Simulation summary

monoclinic Co3Ag2Cu in C2/m
functional: EAM (force field)
atomic volume: 13.5 Å³ per atom

monoclinic Zr4PSe5 in C2/m, biaxially strained by +1.6% in the (001) plane
functional: DFT-r2SCAN
longest center-to-vertex distance in the Se coordination polyhedron: 2.832 Å
ε⊥ (normal to the (001) plane): -0.934 %

stannite MgCu2SnS4
functional: DFT-PBEsol
theoretical band gap: 0.30 eV
experiment: band gap 1.6 eV

hexagonal SrNiCuSi in P63mc, +1.6% uniaxial strain parallel to [11-20]
functional: DFT-r2SCAN
average strain perpendicular to the loading direction: -0.401 %